DFT results

Within r2SCAN+rVV10, monoclinic (P21/c) Hf0.5Zr0.5O2 with Al on 6.25% of the cation sites and compensating vacancies on 1.56% of the O sites (clamped to the polar phase's (111) plane at +2% biaxial strain, in its own lowest orientation, one quasi-random Hf15Zr15Al2O63 cell) is found to have a Born effective charge Z* of Al (average) of 3.39 e, a Born effective charge Z* of Hf (average) of 5.14 e, a Born effective charge Z* of Zr (average) of 5.24 e and a Born effective charge Z* of O (average) of -2.58 e.